DFT results

HSE12 gives the (100) surface of MgS (P42/mnm) (10.2 Å film) an electron affinity of 2.66 eV.
MACE-MPA-0 (machine-learned potential) predicts that Sc substituting for Ag in L12 Pt3Ag (Pm-3m) (1 in 8) has a substitution energy of -4.50 eV.
PBEsol+SOC gives L21 GdAu2In a magnetic moment of 1.76 μB/atom.
DFT-r2SCAN gives LuAlSi(100) (Cmcm, #63) (7.9 Å film) (remark: doubtful) a density of states within about 0.2 eV of the Fermi level of 0.436 states/eV per atom.